Relaxed structures from a DFT study of Sr on Al's site in GaAl7N8 (Cm)

They can include metastable forms and reference structures, such as a clean host or a free molecule. Learned potentials proposed many of the starting structures, and made any amorphous part.

A periodic cell (Al27Ga4N32Sr, charge +2, net moment 3 μB), relaxed in HSE06 with forces of up to 0.12 eV/Å left:
64
Lattice="-5.0094 -6.2314 -5.3961 5.0094 -6.2314 5.3961 -5.0098 -6.2314 5.3975" pbc="T T T"
Al -5.122 -7.864 -2.756
Al -2.507 -9.478 -1.781
N -4.376 -9.312 -1.841
N -4.839 -6.225 -1.798
Sr -2.472 -6.333 -1.735
N -6.911 -12.451 0.019
Al -5.002 -12.447 -0.007
N -6.949 -9.305 -0.037
Ga -5.021 -9.337 -0.004
N -1.899 -9.317 -0.01
N -1.897 -3.117 -0.012
N -1.799 -6.223 0.466
Al -7.499 -10.851 0.873
N -4.372 -10.919 0.885
Al -2.504 -10.909 0.874
N 0.613 -10.867 0.911
N 0.633 -7.839 0.938
N -4.391 -7.743 0.913
N 0.634 -4.603 0.939
N 0.612 -1.574 0.923
Al -2.521 -7.879 1.033
Al -2.518 -4.559 1.01
N -6.751 -14.398 2.47
Al -4.858 -14.074 2.647
Al -0.069 -10.811 2.64
N -6.832 -10.692 2.571
N -1.984 -14.021 2.669
N -1.953 -10.895 2.679
Al -4.999 -10.838 2.653
Al -5.005 -7.778 2.717
Al 0.022 -7.782 2.715
Al 0.014 -4.666 2.711
N -1.875 -7.809 2.766
N -1.875 -4.643 2.752
N 0.638 -9.351 3.549
N -4.393 -15.603 3.6
Al -2.515 -15.571 3.612
N -4.489 -12.463 3.556
Al -2.53 -12.451 3.58
Al -2.522 -9.358 3.605
N -4.395 -9.325 3.604
Al 2.542 -9.295 3.558
N -4.358 -6.232 3.559
Al -2.472 -6.22 3.61
N 0.598 -6.218 3.591
Al 2.496 -6.237 3.591
Al -4.99 -15.568 5.389
N -1.983 -12.459 5.398
N -1.931 -9.38 5.37
Al -5.005 -9.346 5.383
Ga 0.011 -9.345 5.366
N 3.076 -6.216 5.376
Ga -4.873 -12.454 5.458
Al -0.111 -12.456 5.499
Al -2.522 -7.813 6.164
Al 2.512 -7.772 6.24
Al -2.497 -14.036 6.322
Al -2.502 -10.889 6.314
N 0.616 -10.934 6.306
N 0.641 -7.757 6.261
N -1.882 -13.965 8.094
N -1.874 -10.946 8.086
Al 0.02 -10.92 8.11
Ga 0.007 -12.445 10.777

A periodic cell (Al27Ga4N32Sr, net moment 1 μB), relaxed in DD-RSH-CAM with forces of up to 0.13 eV/Å left:
64
Lattice="-5.0094 -6.2314 -5.3961 5.0094 -6.2314 5.3961 -5.0098 -6.2314 5.3975" pbc="T T T"
Al -5.08 -7.807 -2.698
Sr -2.45 -6.112 -1.855
Al -2.47 -9.387 -1.828
N -4.377 -9.336 -1.843
N -4.799 -6.232 -1.789
N -6.917 -12.465 0.035
N -6.946 -9.29 -0.036
Ga -4.993 -9.326 -0.019
N -1.898 -9.338 -0.003
Al 0.001 -9.343 0.007
N -1.901 -3.143 -0.004
Ga 0.038 -6.236 0.067
N -1.841 -6.24 0.337
Al -7.53 -10.846 0.769
N -4.365 -10.93 0.864
Al -2.495 -10.902 0.856
N 0.614 -10.883 0.941
N 0.631 -7.855 0.95
N -4.399 -7.757 0.935
N 0.629 -4.618 0.947
N 0.613 -1.593 0.933
Al -2.491 -7.805 0.977
Al -2.493 -4.679 0.999
N -6.715 -10.481 2.449
N -6.787 -14.288 2.544
Al -4.968 -14.081 2.665
N -1.967 -14.054 2.665
Al -4.821 -10.851 2.659
N -1.997 -10.877 2.662
Al -0.11 -10.897 2.696
Al -4.994 -7.766 2.713
Al -0.001 -7.8 2.711
Al 0.006 -4.667 2.715
N -1.885 -7.822 2.767
N -1.886 -4.647 2.777
N -4.398 -15.608 3.622
Al -2.525 -15.566 3.592
N -4.443 -12.46 3.553
Al -2.445 -12.473 3.6
N 0.631 -9.377 3.557
N -4.395 -9.311 3.617
Al -2.516 -9.347 3.607
Al 2.501 -9.216 3.623
N -4.36 -6.229 3.575
Al -2.469 -6.239 3.606
N 0.588 -6.24 3.601
Al 2.491 -6.22 3.604
N -1.974 -12.463 5.441
Al -0.075 -12.467 5.429
Al -4.996 -9.353 5.411
N -1.943 -9.401 5.358
Ga -0.004 -9.373 5.403
Ga -4.997 -6.246 5.402
Al 0.008 -6.239 5.401
N 3.074 -6.242 5.39
Al -2.51 -14.015 6.321
Al -2.506 -10.905 6.329
N 0.612 -10.948 6.333
Al -2.488 -7.863 6.273
N 0.635 -7.77 6.275
Al 2.502 -7.796 6.281
N -1.885 -13.97 8.108
N -1.892 -10.958 8.114
Al 0 -10.918 8.112

A periodic cell (Al27Ga4N32Sr, charge -1), relaxed in DD-RSH-CAM:
64
Lattice="-5.0094 -6.2314 -5.3961 5.0094 -6.2314 5.3961 -5.0098 -6.2314 5.3975" pbc="T T T"
Al -5.106 -7.807 -2.712
Al -2.459 -9.399 -1.839
N -4.37 -9.322 -1.848
N -4.869 -6.23 -1.793
Sr -2.517 -6.231 -1.805
Al -2.459 -3.06 -1.839
N -6.95 -9.283 -0.051
Ga -9.996 -12.461 0.003
N -6.915 -12.461 0.024
Ga -5.005 -9.327 -0.014
N -1.899 -9.327 -0.009
N -1.899 -3.133 -0.009
Ga 0.048 -6.23 0.054
N -1.818 -6.23 0.379
N -4.37 -10.93 0.864
Al -2.506 -10.894 0.862
N 0.62 -10.872 0.931
Al -7.484 -10.833 0.859
N 0.634 -7.853 0.947
N -4.395 -7.746 0.929
N 0.634 -4.607 0.947
N 0.619 -1.588 0.931
Al -2.481 -7.797 0.992
Al -2.481 -4.663 0.992
N -6.756 -14.335 2.505
N -6.756 -10.588 2.504
N -1.982 -14.059 2.65
N -1.982 -10.864 2.65
Al -4.952 -14.074 2.656
Al -0.097 -10.884 2.684
Al -4.952 -10.848 2.656
Al -5.008 -7.777 2.712
Al 0.003 -7.801 2.711
Al 0.003 -4.659 2.711
N -1.887 -7.822 2.776
N -1.887 -4.638 2.776
N -4.423 -12.461 3.549
N 0.639 -9.37 3.548
N -4.398 -15.609 3.616
Al -2.529 -15.566 3.597
Al -2.434 -12.461 3.586
Al -2.529 -9.356 3.597
N -4.398 -9.314 3.616
N -4.362 -6.23 3.563
Al -2.469 -6.23 3.611
N 0.586 -6.23 3.592
Al 2.49 -6.23 3.602
N -1.941 -9.408 5.345
Al -5.001 -15.575 5.401
N -1.989 -12.461 5.445
Al -0.099 -12.462 5.43
Ga 0.004 -9.364 5.382
Al -5.001 -9.348 5.401
Al 0 -6.23 5.393
N 3.076 -6.23 5.389
Al -2.506 -14.022 6.327
Al -2.507 -10.9 6.328
N 0.614 -10.946 6.325
Al -2.475 -7.858 6.255
N 0.639 -7.761 6.26
Al 2.503 -7.797 6.258
N -1.891 -13.955 8.111
N -1.89 -10.967 8.111
Al 0.002 -10.915 8.108

A periodic cell (Al27Ga4N32Sr, net moment 1 μB), relaxed in DD-RSH-CAM:
64
Lattice="-5.0094 -6.2314 -5.3961 5.0094 -6.2314 5.3961 -5.0098 -6.2314 5.3975" pbc="T T T"
Al -5.09 -7.802 -2.723
Al -2.471 -9.395 -1.853
N -4.376 -9.325 -1.857
N -4.816 -6.23 -1.802
Sr -2.463 -6.231 -1.666
N -6.956 -9.299 -0.05
N -6.918 -12.462 0.01
Ga -5.015 -9.339 -0.03
N -1.904 -9.322 -0.022
N -1.904 -3.138 -0.022
N -1.767 -6.23 0.516
Al -7.497 -10.854 0.862
N -4.375 -10.93 0.861
Al -2.509 -10.906 0.855
N 0.611 -10.872 0.915
N 0.634 -7.855 0.94
N -4.4 -7.745 0.91
N 0.634 -4.606 0.94
N 0.61 -1.588 0.915
Al -2.526 -7.89 1.024
Al -2.526 -4.57 1.024
N -6.788 -14.288 2.523
N -6.788 -10.636 2.523
Al -4.969 -14.076 2.642
N -1.974 -14.058 2.643
N -1.974 -10.865 2.643
Al -4.969 -10.847 2.642
Al -0.081 -10.889 2.673
Al -5.014 -7.774 2.706
Al 0.012 -7.803 2.71
Al 0.012 -4.658 2.71
N -1.885 -7.811 2.759
N -1.885 -4.649 2.759
N -4.438 -12.461 3.543
N 0.633 -9.367 3.539
Al 2.538 -9.296 3.543
N -4.402 -15.606 3.599
Al -2.529 -15.561 3.597
Al -2.435 -12.462 3.564
Al -2.529 -9.362 3.597
N -4.402 -9.317 3.599
N -4.367 -6.23 3.552
Al -2.481 -6.23 3.615
N 0.586 -6.23 3.582
Al 2.489 -6.23 3.59
N -1.946 -9.392 5.346
Al -4.999 -15.581 5.388
Ga -4.831 -12.462 5.438
N -2.003 -12.461 5.427
Al -0.117 -12.462 5.411
Ga -0.006 -9.353 5.366
Al -4.999 -9.342 5.388
Ga -4.994 -6.23 5.389
Al -0.003 -6.23 5.385
N 3.072 -6.23 5.375
Al -2.498 -14.035 6.321
Al -2.498 -10.888 6.321
N 0.61 -10.947 6.306
Al -2.488 -7.838 6.258
N 0.635 -7.762 6.258
Al 2.501 -7.786 6.251
N -1.892 -13.963 8.099
N -1.892 -10.96 8.1
Al -0.005 -10.918 8.102

A periodic cell (Al27Ga4N32Sr, charge +1, net moment 2 μB), relaxed in DD-RSH-CAM with forces of up to 0.16 eV/Å left:
64
Lattice="-5.0094 -6.2314 -5.3961 5.0094 -6.2314 5.3961 -5.0098 -6.2314 5.3975" pbc="T T T"
Al -5.071 -7.803 -2.71
Al -2.481 -9.387 -1.84
N -4.382 -9.334 -1.849
N -4.76 -6.23 -1.795
Sr -2.412 -6.139 -1.747
N -6.918 -12.467 0.021
N -6.95 -9.312 -0.031
Ga -5.003 -9.34 -0.031
N -1.903 -9.332 -0.013
N -1.909 -3.151 -0.017
N -1.791 -6.239 0.473
Al -7.545 -10.869 0.774
N -4.369 -10.934 0.86
Al -2.497 -10.912 0.851
N 0.603 -10.884 0.924
N 0.63 -7.858 0.942
N -4.406 -7.755 0.917
N 0.63 -4.617 0.941
N 0.602 -1.593 0.92
Al -2.535 -7.894 1.014
Al -2.536 -4.588 1.032
N -6.803 -14.262 2.549
N -6.741 -10.526 2.47
Al -4.974 -14.085 2.649
Al -4.835 -10.85 2.647
N -1.962 -14.055 2.659
N -1.991 -10.877 2.658
Al -0.097 -10.901 2.683
Al -5.001 -7.769 2.71
Al 0.007 -7.804 2.71
Al 0.012 -4.662 2.713
N -1.883 -7.813 2.753
N -1.886 -4.656 2.766
N -4.402 -15.608 3.607
Al -2.526 -15.561 3.597
N -4.459 -12.459 3.551
Al -2.444 -12.475 3.58
Al -2.517 -9.353 3.609
N 0.625 -9.377 3.55
N -4.398 -9.317 3.606
Al 2.49 -9.218 3.607
N -4.368 -6.231 3.56
Al -2.484 -6.24 3.61
N 0.584 -6.238 3.587
Al 2.487 -6.218 3.593
Al -5.008 -15.581 5.392
N -1.997 -12.466 5.429
Al -0.101 -12.468 5.412
N -1.948 -9.387 5.36
Ga -0.015 -9.361 5.386
Al -4.996 -9.347 5.401
Ga -5.004 -6.247 5.389
Al 0.004 -6.241 5.39
N 3.068 -6.242 5.378
Ga -4.844 -12.468 5.451
Al -2.504 -14.032 6.319
N 0.606 -10.95 6.312
Al -2.499 -10.893 6.325
Al -2.503 -7.844 6.271
N 0.633 -7.771 6.268
Al 2.501 -7.787 6.272
N -1.886 -13.973 8.098
N -1.892 -10.952 8.103
Al -0.004 -10.921 8.106

A periodic cell (Al27Ga4N32Sr, charge +3), relaxed in DD-RSH-CAM:
64
Lattice="-5.0094 -6.2314 -5.3961 5.0094 -6.2314 5.3961 -5.0098 -6.2314 5.3975" pbc="T T T"
Al -5.098 -7.821 -2.72
N -4.374 -9.326 -1.863
N -4.983 -6.235 -1.79
Al -2.536 -9.48 -1.653
Sr -2.845 -5.535 -1.167
N -1.44 -7.242 -0.638
N -1.956 -3.126 -0.056
Ga -5.019 -9.355 -0.013
N -6.943 -9.307 0.007
Al -0.041 -3.133 -0.038
N -1.894 -9.577 0.071
N -4.416 -10.954 0.858
Al -2.564 -11.02 0.921
Al -7.484 -10.879 0.911
N 0.644 -10.921 0.923
Al -2.503 -8.069 0.926
N 0.606 -7.881 0.907
N -4.348 -7.737 0.874
N 0.54 -4.65 0.888
N 0.579 -1.599 0.914
Al -2.713 -4.111 1.277
N -1.997 -14.132 2.606
Al -0.122 -10.868 2.62
N -6.78 -10.656 2.572
Al -4.696 -13.965 2.729
Al -4.955 -10.86 2.65
N -1.961 -10.836 2.653
Al -4.984 -7.757 2.68
N -1.899 -7.778 2.66
Al 0.001 -7.794 2.674
Al 0.007 -4.675 2.684
N -1.881 -4.639 2.759
N -4.184 -12.381 3.477
Al -2.548 -9.35 3.545
N 0.647 -9.376 3.526
Al 2.562 -9.186 3.467
N -4.387 -6.211 3.543
Al -2.507 -6.211 3.533
N -4.388 -15.615 3.587
Al -2.255 -12.442 3.562
N -4.413 -9.292 3.597
N 0.578 -6.235 3.565
Al 2.475 -6.194 3.563
Al -2.503 -15.563 3.693
N -6.47 -14.035 3.651
Ga -4.664 -12.5 5.291
Ga -0.046 -9.329 5.332
N 3.052 -6.257 5.346
Al -4.995 -15.664 5.41
N -1.976 -9.347 5.367
N -1.919 -6.22 5.359
Al -0.018 -6.231 5.365
Ga 4.984 -6.211 5.37
Al -0.205 -12.506 5.466
N -2.049 -12.445 5.473
Al -2.666 -7.765 5.918
Al 2.475 -7.739 6.218
Al -2.523 -14.036 6.323
Al -2.569 -10.863 6.316
N 0.604 -10.941 6.294
N 0.572 -7.776 6.288
N -1.865 -13.895 8.059
N -1.925 -10.854 8.078
Al -0.05 -10.912 8.111

A periodic cell (Al27Ga4N32Sr, charge +2, net moment 3 μB), relaxed in DD-RSH-CAM:
64
Lattice="-5.0094 -6.2314 -5.3961 5.0094 -6.2314 5.3961 -5.0098 -6.2314 5.3975" pbc="T T T"
Al -5.122 -7.871 -2.759
Al -2.508 -9.479 -1.781
N -4.375 -9.314 -1.843
N -4.834 -6.226 -1.797
Sr -2.472 -6.332 -1.736
N -6.912 -12.452 0.021
Al -5.001 -12.449 -0.005
N -6.95 -9.303 -0.036
Ga -5.019 -9.336 -0.005
N -1.9 -9.318 -0.009
N -1.898 -3.119 -0.012
N -1.799 -6.223 0.463
N -4.374 -10.92 0.884
Al -2.507 -10.911 0.876
N 0.613 -10.865 0.912
Al -7.499 -10.847 0.871
N 0.633 -7.84 0.94
N -4.392 -7.743 0.916
N 0.634 -4.604 0.94
N 0.612 -1.574 0.923
Al -2.523 -7.88 1.035
Al -2.52 -4.56 1.013
N -6.751 -14.394 2.471
Al -4.854 -14.075 2.647
Al -0.072 -10.807 2.637
N -6.828 -10.686 2.568
N -1.981 -14.021 2.669
N -1.951 -10.896 2.679
Al -4.996 -10.836 2.65
Al -5.004 -7.775 2.719
Al 0.022 -7.783 2.716
Al 0.013 -4.667 2.711
N -1.876 -7.809 2.765
N -1.876 -4.643 2.752
N 0.638 -9.352 3.547
N -4.392 -15.603 3.599
Al -2.514 -15.571 3.613
N -4.49 -12.463 3.552
Al -2.532 -12.452 3.579
Al -2.522 -9.359 3.604
N -4.396 -9.325 3.604
Al 2.542 -9.293 3.556
N -4.358 -6.229 3.559
Al -2.473 -6.221 3.61
N 0.597 -6.218 3.592
Al 2.497 -6.237 3.589
Al -4.989 -15.568 5.39
N -1.983 -12.457 5.398
N -1.934 -9.382 5.368
Al -5.004 -9.346 5.384
Ga 0.01 -9.346 5.366
N 3.073 -6.216 5.376
Ga -4.864 -12.455 5.458
Al -0.112 -12.456 5.506
Al -2.524 -7.818 6.16
Al 2.511 -7.771 6.24
Al -2.499 -14.036 6.322
Al -2.503 -10.888 6.315
N 0.617 -10.935 6.308
N 0.641 -7.758 6.263
N -1.882 -13.966 8.094
N -1.875 -10.944 8.089
Al 0.019 -10.921 8.11
Ga 0.006 -12.444 10.777
